Calculated properties

When InAlAsBi (Pmm2) (+1.2% shear deformation between [010] and [001]) is calculated with DFT (PBEsol), the theoretical band gap is 0.00 eV.